{"formula": "S4SnSrTl2", "sg": "#18", "xc": "r2SCAN+rVV10", "density [g cm⁻³]": 5.65, "energy of cohesion [eV per atom]": 3.80}
{"formula": "Ba4CeMn3O12", "sg": "#166", "xc": "r2SCAN+U", "net magnetization [μB/atom]": 0.00}
{"formula": "BBeLiN2", "sg": "#119", "xc": "r2SCAN+rVV10", "calculated electronic band gap [eV]": 3.83}
{"formula": "CsIF6", "sg": "Fm-3m", "xc": "G₀W₀@r2SCAN", "minimum direct G0W0 band gap (r2SCAN starting point) [eV]": 8.23, "smallest vertical gap minus band gap by single-shot GW on r2SCAN orbitals [eV]": 0.00}
{"formula": "NaMnCr2O6", "sg": "C2/c", "xc": "GGA-PBE", "calculated electronic band gap [eV]": 0.00}
{"formula": "B2Fe9Mn3P4", "sg": "#189", "xc": "GGA-PBE", "volume [Å³ per atom]": 10.7}
{"formula": "CoH4Ti", "sg": "#63", "xc": "r²SCAN", "ΔHf [eV per atom]": -0.15}
{"formula": "In2Rb2Tl", "sg": "#139", "xc": "HSE", "calculated min. direct gap [eV]": 0.63}
{"formula": "CoMnSe2", "sg": "#115", "xc": "r2SCAN+rVV10", "net magnetization [μB/atom]": 0.00}
{"formula": "scheelite LuNbO4", "sg": "#88", "xc": "r2SCAN+rVV10", "ΔHf [eV per atom]": -3.48}
{"formula": "WTc4N3", "sg": "P-6m2", "xc": "r²SCAN", "density [g cm⁻³]": 11.71, "signed distance to the hull of all other phases (positive above) [meV atom⁻¹]": 72, "energy of cohesion [eV per atom]": 6.17, "DOS at EF [per eV per atom]": 0.52}
{"formula": "CaN2Sn", "sg": "#166", "xc": "r2SCANh", "volume [Å³ per atom]": 12.9}
{"formula": "KCaO3(O2)2", "sg": "C2", "xc": "r²SCAN", "density [g cm⁻³]": 2.32, "signed distance to the hull of all other phases (positive above) [meV atom⁻¹]": 74, "energy of cohesion [eV per atom]": 3.50}
{"formula": "RbUS2", "sg": "R-3m", "xc": "GGA-PBE", "ΔHf [eV per atom]": -1.38}
{"formula": "NaPtPb", "sg": "Pnma", "xc": "r²SCAN", "volume [Å³ per atom]": 23.0}
{"formula": "CuFSrTe", "sg": "#129", "xc": "r²SCAN", "volume [Å³ per atom]": 20.7}